Calculated properties

Crystal & Space group & Method & Lattice thermal conductivity along a at 300 K by the Boltzmann equation in r2SCAN [W/(m K)] & Lattice thermal conductivity along b at 300 K by the Boltzmann equation in r2SCAN [W/(m K)] & Lattice thermal conductivity along c at 300 K by the Boltzmann equation in r2SCAN [W/(m K)] & Free path beyond which half of the heat is carried at 300 K by the Boltzmann equation in r2SCAN [nm] & Mean lattice thermal conductivity with one isotope of each element at 300 K by the Boltzmann equation in r2SCAN [W/(m K)] & Share of the heat-carrying phonons' scattering that is by four-phonon collisions at 300 K by the Boltzmann equation in r2SCAN [%] \\
\hline
RbMg4P3 & P4/mmm & r2SCAN+rVV10 & 4.12 & 4.12 & 0.91 & 8.3 & 3.13 & 19.3 \\